DFT results

Task: estimate the PBEsol result for ScInAlN$_{3}$ (#156).
Answer: average electron effective mass 0.52 m_0

Task: estimate the LDA result for In2HfBr6 (C2/m) (remark: doubtful).
Answer: average electron effective mass 1.32 m_0

Task: estimate the PBEsol result for YAlP$_{2}$ (#156).
Answer: average electron effective mass 0.55 m_0

Q: What does r2SCAN+D3(BJ) give for PN$_{2}$F$_{5}$ (#71)?
A: The average electron effective mass is 1.35 m_0.